At the DFT-LDA level, the (010) surface of PbSO3 (P21/m) (10.6 Å film) (remark: doubtful: it includes the strain energy of another functional's geometry) shows an E_surf of 0.5 J m⁻².
At the rMS-RPBEl level, HfZr4Al (Amm2) shows an average volume per atom of 22 Å^3/atom.